DFT results

Compound & Symmetry & Theory & Electronic permittivity \\
\hline
BaEr₂ZnO₅ & Pnma, #62 & PBEsol & 4.60 \\
BaTm₂ZnO₅ & Pnma, #62 & r2SCAN+D3 & 4.18 \\